DFT results

Formula, Symmetry, Case, Theory, Result
rhombohedral Mg2 Pb3 S5, R-3m, "uniaxial ε_[1-100] = +2%, ε⊥ = 0", DFT-LDA, "energy relative to the unstrained cell 2.892 meV/atom; uniaxial stress, positive in tension 2.062 GPa"
trigonal Cl6 K1 Mg1 P1, P312, +1.2% (10-10) biaxial strain, GGA-PBEsol, "energy relative to the unstrained cell 0.697 meV/atom; mean in-plane stress, positive in tension 0.342 GPa"